First-principles data

Formula	Case	Functional	Remark	⁹¹Zr Fermi contact term A$_{iso}$ [MHz]
baddeleyite (zirconium(IV) oxide)	substitutional selenium impurity at the oxygen site (SeO), charge +3, spin 1/2, on the O site with 3 Zr at a mean 2.09 Å, about C1 symmetry, nucleus: Zr with 6 O at 2.03 to 2.33 Å and 1 Se at 2.98 Å, 2.98 Å from the atom with the most spin	HSE06	this charge is never the stable one; the isotropic part is numerically unsure by about 3 MHz; the isotropic part lacks core polarization	-7.79